Q: What does r2SCAN+rVV10 give for a neutral In atom on Si's site in clean Si(001)-2×1, strained by +3.0% in its plane (2.51 nm² cell) (remark: this method missed its lab check; a bare dimer is flat rather than buckled in some state; a structure isn't fully relaxed; on this stretched face a flat dimer may be lower; the reference has a trapped carrier, so it depends on that one's depth)?
A: The ΔE(9→top), negative when favorable is -1.63 eV, the third-layer segregation energy between the dimer rows, referenced to the ninth layer, negative if favourable is -0.74 eV, the ΔE$_{seg}$ (L9 → L4, trough site between dimer rows), <0 favourable is -0.50 eV and the segregation energy from the ninth to the sixth atomic layer, negative if favourable is -0.16 eV.

Q: What does rev-vdW-DF2//r2SCAN+rVV10 give for a neutral S atom on Si's site in clean Si(001)-(2×1) surface, ε$_{xx}$ = ε$_{yy}$ = +1.5% (A = 2.44 nm² per surface cell) (remark: r2SCAN+rVV10 missed its lab check; its electronic state is in doubt; may include the trapping of the dopant's carrier; the reference's carrier lies at the surface, so it depends on that one's depth)?
A: The ΔE(9→top), negative when favorable is -2.75 eV, the third-layer segregation energy under a dimer row, referenced to the ninth layer, negative if favourable is -1.10 eV, the ΔE$_{seg}$ (L9 → L4, trough site between dimer rows), <0 favourable is -0.24 eV and the segregation energy from the ninth to the sixth atomic layer, negative if favourable is -0.17 eV.

Q: What does HSE06-D3(BJ)//r2SCAN+rVV10 give for a neutral S atom on C's site in unterminated diamond(001) surface in its 2×1 reconstruction (A = 1.01 nm² per surface cell) (remark: r2SCAN+rVV10 missed its lab check; a carrier lies partly on the slab's underside; its electronic state is in doubt; the reference's carrier lies at the surface, so it depends on that one's depth)?
A: The ΔE(9→top), negative when favorable is -10.34 eV, the third-layer segregation energy between the dimer rows, referenced to the ninth layer, negative if favourable is -3.71 eV, the third-layer segregation energy under a dimer row, referenced to the ninth layer, negative if favourable is -3.87 eV, the ΔE$_{seg}$ (L9 → L4, trough site between dimer rows), <0 favourable is -2.62 eV, the segregation energy to the 4th atomic layer from the 9th, under a dimer row (negative = energetically favored) is -1.82 eV and the segregation energy from the ninth to the sixth atomic layer, negative if favourable is -0.57 eV.